DFT results

- first transition state in the aqueous cleavage of the Ge-O bond of Ge(OH)3-OH by F⁻, 3 further explicit waters, etchant at 1 mol/L, associative path; at this point: Ge-F forms: ωB97M-V/SMD//B3LYP-D4 Ge-F Wiberg bond order (forming bond) 0.17